{"compound": "L12 Fe3Ga", "space_group": "Pm-3m", "system": "+2% uniaxial strain along [110], other dimensions held", "method": "DFT-r2SCAN", "net magnetization [μB/atom]": 1.83}
{"compound": "BaCu₃O₄", "space_group": "Cmmm", "system": "+2.25% uniaxial strain along [001]", "method": "PBEsol+SOC", "remark": "doubtful", "largest atomic spin magnetic moment [μ_B]": 0.206}